Calculated properties

Mg30MnFeO32 [Pmmm] by r²SCAN+U → E(VB) − E(VB−1) in the spin channel of the valence-band maximum 0.11 eV, energy distance to the opposite-spin VBM 0.93 eV
tetragonal PdCu3Zn4 [#139] by r²SCAN → ε″ (interband, 0.5 eV) 79, ε″ (interband, 0.75 eV) 86, ε″ (interband, 1 eV) 26, ε″ (interband, 1.25 eV) 10, ε″ (interband, 1.5 eV) 5.5, ε″ (interband, 2 eV) 2.5